First-principles data

orthorhombic Cu2SiS2Se (#44), in the Cu2GeS2Se lattice / v2-sregTM / calculated direct gap E_g,dir: 0.363 eV
monoclinic Sc2GaAlN4 (#10), uniaxial strain ∥ [100]: +2%, transverse dimensions constant / GW (G₀W₀@r2SCAN) / calculated direct gap E_g,dir: 2.424 eV
In2Si2S3O3 (P1), +2% uniaxial strain along [001] / B3PW91 / calculated direct gap E_g,dir: 3.275 eV
Sn3S2Se4 (P3m1), +1% uniaxial strain along [0001], other dimensions held / rVV10 / calculated direct gap E_g,dir: 0.590 eV